interstitial H near the interface of amorphous Al2O3 on ZnO(11-20), 4.2 Å into the amorphous Al2O3 from interface 2, bonded to 1 O at charge +1, bonded to 1 Al at charge -1; TASK (remark: one site in one model; one charge is only metastable; includes a wider rearrangement of the stack; not converged with the cell's size; the same calculation in HSE06 missed its lab check); energy of the +1/-1 transition level relative to the valence-band edge of ZnO: 3.13 eV